Relaxed structures from a DFT study of interstitial Ni at the Ga core of the perfect 60° dislocation in GaP (F-43m)

They can include metastable forms and reference structures, such as a clean host or a free molecule. Learned potentials proposed many of the starting structures, and made any amorphous part.

The defect in the dipole's cell (Ga288NiP288, charge +1, net moment 1 μB), relaxed in r2SCAN:
577
Lattice="18.2202 -18.9769 -0.8794 21.7806 18.9769 0.4988 0 0 15.4207" pbc="T T T"
P 23.846 -0.4 -0.233
P 22.102 -3.567 -0.011
Ga 17.603 -2.762 -0.014
Ga 24.3 -2.737 0.008
P 20.059 -6.722 0.146
Ga 22.274 -5.938 0.131
P 15.457 -3.604 0.068
P 19.857 -16.208 0.194
Ga 15.509 -15.416 0.248
Ga 22.144 -15.412 0.194
P 22.3 -13.039 0.221
Ga 24.572 -12.281 0.24
Ga 17.867 -12.249 0.247
P 17.904 -9.887 0.247
P 24.624 -9.882 0.219
Ga 20.118 -9.089 0.207
P 26.919 -6.687 0.238
Ga 15.632 -5.952 0.202
P 29.22 -3.291 0.214
P 15.652 -13.057 0.305
Ga 26.887 -9.1 0.274
Ga 29.164 -5.757 0.272
P 10.661 -0.659 0.259
Ga 13.525 -9.12 0.36
P 13.467 -6.791 0.359
Ga 11.182 -2.928 0.382
P 11.329 -9.895 0.483
Ga 31.656 -2.631 0.488
Ga 9.106 -6.132 0.589
P 38.899 -0.418 0.639
P 6.884 -6.785 0.695
P 9.093 -3.843 0.71
P 32.26 -0.308 0.71
Ga 34.571 0.429 0.67
Ga 4.984 -2.748 0.845
P 35.067 2.762 0.808
Ga 33.122 6.77 0.925
P 5.52 -0.429 1.039
Ga 7.863 0.302 1.047
Ga 1.178 0.423 1.014
Ga 30.908 3.813 0.967
P 30.897 6.108 1.024
P 8.488 2.633 1.11
P 28.75 3.004 1.119
Ga 28.669 9.879 1.125
Ga 10.907 3.322 1.233
P 10.88 5.78 1.214
Ga 26.5 6.807 1.198
P 13.135 9.088 1.238
P 26.463 9.13 1.218
P 24.339 5.95 1.309
Ga 13.125 6.661 1.285
P 19.876 9.082 1.333
Ga 15.392 9.88 1.308
Ga 22.093 9.886 1.309
P 22.151 12.247 1.339
P 15.46 12.272 1.317
Ga 24.366 13.066 1.299
P 15.619 2.733 1.411
Ga 17.833 3.549 1.439
Ga 24.464 3.602 1.366
P 17.694 5.919 1.361
Ga 19.912 6.717 1.357
Ga 17.732 13.039 1.357
P 17.929 15.407 1.418
P 24.538 15.422 1.379
Ga 20.214 16.216 1.424
P 13.858 -0.507 1.497
P 22.313 2.758 1.452
Ga 16.007 0.377 1.592
P 20.522 -0.417 1.674
P 27.163 -0.338 1.705
Ga 22.688 0.414 1.659
P 18.749 -3.57 1.931
Ga 20.935 -2.764 1.895
P 25.574 -3.509 1.966
Ga 14.338 -2.805 1.975
Ga 27.836 -2.651 2.038
Ga 29.078 0.871 1.963
Ga 18.791 -15.405 2.13
Ga 21.194 -12.246 2.149
P 21.243 -9.872 2.135
Ga 23.483 -9.091 2.134
P 16.741 -6.739 2.131
P 23.448 -6.706 2.069
Ga 18.929 -5.93 2.065
Ga 25.684 -5.895 2.103
P 16.545 -16.229 2.164
P 18.954 -13.04 2.168
Ga 14.6 -12.239 2.246
P 28.006 -9.929 2.216
Ga 16.807 -9.093 2.179
P 30.28 -6.618 2.228
P 14.613 -9.899 2.273
Ga 12.37 -6.032 2.303
P 12.249 -3.712 2.289
Ga 10.227 -9.158 2.433
Ga 32.57 -5.884 2.362
P 32.735 -3.497 2.419
P 10.2 -6.854 2.49
Ga 35.08 -2.749 2.474
Ga 5.845 -5.969 2.646
P 35.581 -0.413 2.587
Ga 37.868 0.405 2.576
P 5.931 -3.631 2.749
Ga 8.141 -2.97 2.676
Ga 31.369 0.694 2.677
Ga 34.104 3.646 2.754
P 34.177 5.973 2.832
P 2.21 -0.398 2.935
P 31.902 2.966 2.864
P 8.756 -0.703 2.999
Ga 4.5 0.413 2.964
P 5.013 2.752 2.999
Ga 7.363 3.474 3.033
Ga 29.805 6.837 2.974
P 29.774 9.145 3.031
Ga 27.653 3.763 3.067
P 7.467 5.872 3.054
P 27.61 6.073 3.11
Ga 9.753 6.618 3.129
Ga 12.015 9.922 3.15
P 12.169 2.617 3.199
P 14.303 5.891 3.234
Ga 23.23 6.739 3.241
P 16.522 9.082 3.243
P 23.187 9.092 3.229
Ga 25.38 9.911 3.161
P 25.415 12.251 3.211
Ga 12.619 0.25 3.316
P 25.573 2.806 3.3
Ga 14.405 3.501 3.3
P 21.038 5.927 3.289
Ga 16.542 6.7 3.276
Ga 18.762 9.871 3.261
P 18.831 12.241 3.281
Ga 21.072 13.044 3.277
P 21.269 15.406 3.341
Ga 23.515 16.24 3.321
P 18.998 2.754 3.389
Ga 21.184 3.569 3.363
P 17.186 -0.421 3.564
P 23.848 -0.41 3.623
Ga 19.359 0.401 3.561
Ga 25.981 0.483 3.584
P 22.116 -3.561 3.85
Ga 17.607 -2.761 3.834
P 15.459 -3.603 3.92
Ga 24.332 -2.751 3.852
P 19.857 -16.208 4.05
Ga 22.144 -15.412 4.049
P 20.064 -6.72 3.999
Ga 22.28 -5.931 3.978
P 29.168 -3.292 4.039
Ga 15.509 -15.415 4.103
P 22.3 -13.038 4.076
Ga 24.572 -12.28 4.094
Ga 17.867 -12.248 4.102
P 17.905 -9.886 4.102
P 24.622 -9.88 4.071
Ga 20.12 -9.088 4.06
Ga 26.876 -9.076 4.114
P 26.882 -6.647 4.054
Ga 15.629 -5.951 4.056
Ga 29.138 -5.754 4.118
P 10.659 -0.66 4.11
P 15.653 -13.057 4.16
Ga 13.525 -9.119 4.215
P 13.465 -6.791 4.214
Ga 11.179 -2.928 4.237
P 11.328 -9.895 4.338
Ga 31.636 -2.629 4.332
Ga 9.106 -6.132 4.444
P 38.9 -0.418 4.494
Ga 34.569 0.429 4.525
P 6.884 -6.784 4.55
P 9.091 -3.844 4.565
P 32.254 -0.308 4.564
Ga 4.983 -2.749 4.701
P 35.066 2.762 4.662
Ga 30.909 3.814 4.821
Ga 33.122 6.77 4.78
P 5.519 -0.43 4.894
Ga 7.862 0.3 4.903
Ga 1.179 0.423 4.869
P 30.897 6.109 4.879
P 8.489 2.63 4.966
P 28.751 3.005 4.974
Ga 28.669 9.88 4.98
Ga 10.909 3.316 5.091
P 10.883 5.77 5.073
Ga 13.127 6.658 5.142
Ga 26.5 6.808 5.054
P 13.138 9.084 5.095
P 26.463 9.131 5.073
Ga 24.464 3.603 5.221
P 17.693 5.919 5.216
P 24.338 5.951 5.165
Ga 19.911 6.717 5.212
P 19.876 9.082 5.189
Ga 15.394 9.877 5.164
Ga 22.093 9.886 5.165
P 22.151 12.247 5.195
P 15.461 12.269 5.172
Ga 17.733 13.037 5.212
Ga 24.366 13.066 5.155
P 24.537 15.422 5.234
P 15.618 2.733 5.266
P 22.311 2.762 5.304
Ga 17.832 3.549 5.292
P 17.933 15.405 5.273
Ga 20.216 16.216 5.279
P 13.857 -0.506 5.351
Ga 16.005 0.377 5.444
P 20.519 -0.415 5.527
Ga 22.683 0.42 5.501
P 27.163 -0.336 5.559
Ga 20.927 -2.762 5.738
P 18.743 -3.57 5.782
P 25.571 -3.506 5.834
Ga 14.336 -2.805 5.826
Ga 29.077 0.873 5.823
P 23.445 -6.706 5.922
Ga 18.925 -5.931 5.914
Ga 27.834 -2.648 5.893
P 16.545 -16.229 6.018
Ga 18.79 -15.405 5.984
P 18.954 -13.04 6.023
Ga 21.194 -12.246 6.003
P 21.242 -9.873 5.99
Ga 16.806 -9.093 6.033
Ga 23.481 -9.091 5.987
P 16.738 -6.74 5.983
Ga 25.68 -5.893 5.952
Ga 14.599 -12.239 6.101
P 14.612 -9.9 6.128
P 28.002 -9.92 6.055
P 30.274 -6.614 6.073
P 12.248 -3.712 6.144
Ga 12.37 -6.031 6.159
Ga 32.567 -5.883 6.212
Ga 10.227 -9.159 6.288
P 10.2 -6.854 6.346
P 32.732 -3.496 6.261
Ga 35.079 -2.749 6.323
P 35.581 -0.414 6.44
Ga 37.869 0.405 6.43
Ga 5.845 -5.969 6.502
Ga 8.14 -2.971 6.532
Ga 31.369 0.695 6.534
P 5.93 -3.632 6.604
Ga 34.105 3.646 6.609
P 31.902 2.966 6.719
P 34.176 5.973 6.687
P 2.211 -0.398 6.791
Ga 4.5 0.413 6.82
Ga 29.806 6.837 6.829
P 8.756 -0.704 6.855
P 5.013 2.752 6.854
Ga 7.363 3.474 6.887
Ga 27.653 3.763 6.922
P 7.467 5.873 6.907
P 29.774 9.145 6.886
P 27.61 6.073 6.965
Ga 9.751 6.623 6.978
Ga 12.013 9.925 7.001
Ga 25.38 9.911 7.017
P 12.17 2.616 7.057
P 14.303 5.891 7.092
P 21.037 5.928 7.144
Ga 16.542 6.7 7.132
Ga 23.23 6.739 7.096
P 16.522 9.082 7.1
P 23.187 9.092 7.085
Ga 18.763 9.87 7.117
P 18.831 12.24 7.137
P 25.415 12.251 7.066
Ga 21.072 13.044 7.132
Ga 12.619 0.249 7.173
P 18.996 2.756 7.243
P 25.573 2.805 7.156
Ga 14.405 3.5 7.156
Ga 21.182 3.571 7.216
P 21.269 15.406 7.197
Ga 23.515 16.24 7.177
P 17.183 -0.421 7.418
Ga 19.355 0.404 7.412
Ga 25.984 0.482 7.439
P 23.839 -0.389 7.473
P 22.086 -3.568 7.706
Ga 17.597 -2.761 7.683
Ga 24.274 -2.727 7.668
Ga 22.263 -5.939 7.821
P 15.453 -3.605 7.772
P 19.857 -16.208 7.905
Ga 22.144 -15.413 7.904
P 22.3 -13.039 7.931
Ga 24.572 -12.281 7.947
P 24.622 -9.882 7.924
Ga 20.115 -9.092 7.913
P 20.051 -6.724 7.851
P 26.903 -6.663 7.887
Ga 15.631 -5.952 7.912
P 29.202 -3.286 7.879
Ga 15.509 -15.416 7.958
P 15.652 -13.057 8.015
Ga 17.866 -12.25 7.957
P 17.902 -9.888 7.956
Ga 26.88 -9.087 7.962
Ga 29.155 -5.748 7.973
P 10.659 -0.659 7.968
Ga 13.525 -9.12 8.07
P 13.467 -6.792 8.07
Ga 11.18 -2.928 8.093
P 11.328 -9.895 8.194
Ga 31.653 -2.629 8.181
Ga 9.106 -6.132 8.3
P 38.899 -0.418 8.349
P 6.884 -6.785 8.406
P 9.092 -3.844 8.421
P 32.26 -0.308 8.417
Ga 34.571 0.429 8.379
P 35.066 2.762 8.517
Ga 4.984 -2.748 8.557
Ga 33.122 6.77 8.635
P 5.521 -0.429 8.75
Ga 1.178 0.423 8.724
Ga 30.909 3.814 8.676
P 30.897 6.109 8.734
Ga 7.865 0.301 8.758
P 8.489 2.633 8.821
P 28.751 3.006 8.829
Ga 28.669 9.879 8.836
Ga 10.908 3.322 8.947
P 10.88 5.781 8.929
Ga 26.5 6.807 8.909
P 13.135 9.088 8.949
P 26.463 9.13 8.929
P 24.339 5.949 9.021
Ga 13.126 6.662 8.997
P 19.877 9.082 9.045
Ga 15.392 9.879 9.019
Ga 22.093 9.886 9.02
P 15.459 12.272 9.025
Ga 24.366 13.066 9.01
P 15.619 2.733 9.122
Ga 17.832 3.549 9.149
Ga 24.466 3.601 9.078
P 17.694 5.919 9.072
Ga 19.911 6.716 9.068
P 22.151 12.247 9.05
Ga 17.731 13.038 9.066
P 17.929 15.406 9.126
P 24.538 15.422 9.09
Ga 20.214 16.216 9.134
P 13.858 -0.507 9.207
P 22.309 2.768 9.159
Ga 16.005 0.376 9.301
P 20.511 -0.41 9.381
P 27.168 -0.338 9.414
Ga 22.672 0.429 9.351
P 18.721 -3.574 9.634
P 25.635 -3.521 9.577
Ga 20.891 -2.756 9.586
Ga 25.642 -5.945 9.727
Ga 14.338 -2.806 9.684
Ga 27.882 -2.64 9.731
Ga 29.081 0.875 9.675
Ga 18.789 -15.407 9.84
P 21.233 -9.879 9.844
Ga 23.47 -9.106 9.836
P 16.74 -6.741 9.841
P 23.417 -6.724 9.764
Ga 18.929 -5.933 9.775
P 16.544 -16.23 9.874
P 18.951 -13.043 9.878
Ga 21.19 -12.251 9.858
P 27.998 -9.902 9.918
Ga 16.806 -9.094 9.89
P 30.279 -6.609 9.929
Ga 14.599 -12.24 9.956
P 14.612 -9.9 9.984
Ga 12.37 -6.031 10.014
P 12.249 -3.712 9.999
Ga 10.227 -9.159 10.143
Ga 32.572 -5.879 10.068
P 32.733 -3.492 10.12
P 10.2 -6.854 10.201
Ga 35.078 -2.749 10.18
P 35.581 -0.413 10.297
Ga 37.868 0.405 10.286
Ga 5.845 -5.969 10.357
Ga 8.142 -2.97 10.387
Ga 31.373 0.693 10.387
P 5.932 -3.631 10.46
Ga 34.105 3.646 10.464
P 34.176 5.973 10.542
P 2.21 -0.397 10.646
P 31.902 2.966 10.573
P 8.76 -0.704 10.711
Ga 4.501 0.413 10.675
P 5.013 2.753 10.709
Ga 7.364 3.476 10.743
Ga 29.805 6.836 10.685
P 29.774 9.144 10.742
Ga 27.653 3.762 10.778
P 7.467 5.877 10.763
P 27.609 6.072 10.82
Ga 9.749 6.631 10.838
P 12.17 2.617 10.91
P 14.303 5.892 10.946
P 23.187 9.092 10.94
Ga 12.014 9.931 10.858
Ga 25.38 9.911 10.872
P 25.415 12.252 10.922
Ga 12.618 0.248 11.027
P 25.575 2.799 11.012
Ga 14.406 3.501 11.011
P 21.038 5.927 11.001
Ga 16.542 6.701 10.987
Ga 23.23 6.739 10.952
P 16.522 9.083 10.954
Ga 18.763 9.871 10.972
P 18.83 12.241 10.991
Ga 21.071 13.044 10.987
Ga 23.514 16.24 11.032
P 18.996 2.756 11.1
Ga 21.182 3.568 11.076
P 21.268 15.407 11.052
P 17.183 -0.422 11.275
P 23.843 -0.37 11.321
Ga 19.353 0.404 11.273
Ga 26.002 0.475 11.301
Ga 17.6 -2.762 11.547
Ga 24.184 -2.688 11.462
Ni 25.829 -4.324 11.626
P 15.454 -3.605 11.631
P 22.037 -3.565 11.55
P 20.069 -6.721 11.711
Ga 22.29 -5.932 11.692
P 19.858 -16.208 11.76
Ga 15.509 -15.415 11.814
Ga 22.145 -15.411 11.759
P 22.3 -13.036 11.786
Ga 24.573 -12.278 11.804
Ga 17.867 -12.249 11.813
P 17.904 -9.887 11.813
P 24.612 -9.873 11.781
Ga 20.118 -9.089 11.772
Ga 26.86 -9.068 11.822
P 26.888 -6.581 11.771
Ga 15.63 -5.952 11.768
Ga 29.168 -5.739 11.831
P 29.2 -3.279 11.755
P 10.661 -0.657 11.827
P 15.652 -13.057 11.871
Ga 13.524 -9.12 11.925
P 13.466 -6.792 11.925
Ga 11.182 -2.927 11.948
P 11.328 -9.896 12.049
Ga 31.649 -2.625 12.043
Ga 9.106 -6.131 12.155
P 38.899 -0.418 12.204
Ga 34.571 0.431 12.236
P 6.884 -6.785 12.261
P 9.094 -3.843 12.276
P 32.26 -0.305 12.275
Ga 4.984 -2.748 12.412
P 35.067 2.763 12.373
Ga 30.908 3.811 12.532
Ga 33.121 6.769 12.491
P 5.521 -0.429 12.605
Ga 7.865 0.301 12.613
Ga 1.179 0.423 12.579
P 30.896 6.106 12.589
P 8.489 2.633 12.676
P 28.75 3.001 12.684
Ga 28.669 9.879 12.691
Ga 10.908 3.32 12.8
P 10.882 5.778 12.781
Ga 26.5 6.807 12.765
P 13.137 9.089 12.804
P 26.463 9.13 12.784
Ga 24.466 3.6 12.933
P 17.694 5.919 12.927
P 24.339 5.949 12.875
Ga 13.127 6.662 12.851
Ga 19.911 6.717 12.924
P 19.876 9.082 12.9
Ga 15.394 9.88 12.874
Ga 22.093 9.886 12.875
P 22.15 12.247 12.905
P 15.461 12.273 12.881
Ga 17.733 13.039 12.922
Ga 24.366 13.066 12.865
P 24.538 15.422 12.945
P 15.619 2.733 12.977
P 22.313 2.759 13.017
Ga 17.833 3.55 13.006
P 17.929 15.407 12.983
Ga 20.214 16.216 12.989
P 13.859 -0.507 13.063
P 20.514 -0.413 13.24
Ga 16.006 0.376 13.158
Ga 22.679 0.416 13.23
P 27.166 -0.356 13.276
P 18.732 -3.572 13.499
Ga 14.339 -2.805 13.541
Ga 20.906 -2.756 13.47
Ga 29.073 0.868 13.533
P 23.444 -6.711 13.645
Ga 18.93 -5.933 13.629
P 16.545 -16.229 13.729
Ga 18.79 -15.405 13.695
P 18.953 -13.041 13.734
Ga 21.193 -12.248 13.715
P 21.239 -9.875 13.702
Ga 16.806 -9.094 13.745
Ga 23.477 -9.095 13.706
P 16.741 -6.741 13.695
P 25.694 -3.567 13.679
Ga 27.906 -2.658 13.653
Ga 14.599 -12.24 13.812
P 14.612 -9.9 13.839
P 27.998 -9.904 13.766
P 30.283 -6.611 13.788
Ga 25.685 -5.941 13.766
Ga 12.37 -6.031 13.869
Ga 32.574 -5.878 13.925
P 12.25 -3.712 13.855
Ga 10.227 -9.159 13.998
P 32.733 -3.492 13.979
Ga 35.078 -2.748 14.037
P 10.201 -6.854 14.056
Ga 37.869 0.405 14.141
Ga 5.845 -5.968 14.212
Ga 8.142 -2.969 14.242
P 35.582 -0.413 14.152
Ga 31.368 0.692 14.245
P 5.932 -3.631 14.315
Ga 34.104 3.645 14.32
P 31.901 2.964 14.43
P 34.176 5.972 14.398
P 2.21 -0.397 14.501
Ga 4.5 0.413 14.53
Ga 29.805 6.837 14.54
P 8.759 -0.703 14.566
P 5.013 2.753 14.564
Ga 7.363 3.476 14.597
Ga 27.653 3.762 14.632
P 7.466 5.876 14.618
P 29.774 9.144 14.596
P 27.61 6.071 14.675
Ga 9.75 6.63 14.685
Ga 12.014 9.929 14.711
Ga 25.38 9.911 14.727
P 12.17 2.617 14.765
P 14.303 5.892 14.8
Ga 16.542 6.701 14.842
Ga 23.23 6.739 14.806
P 16.522 9.083 14.809
P 23.187 9.092 14.795
Ga 18.762 9.871 14.827
P 18.83 12.241 14.847
P 25.415 12.252 14.777
Ga 21.071 13.044 14.842
Ga 12.619 0.249 14.882
P 25.574 2.803 14.866
Ga 14.405 3.501 14.865
Ga 21.185 3.566 14.932
P 21.038 5.926 14.855
P 21.268 15.407 14.907
Ga 23.514 16.24 14.887
P 18.998 2.755 14.956
P 17.186 -0.422 15.131
Ga 19.358 0.403 15.133
Ga 25.987 0.479 15.15
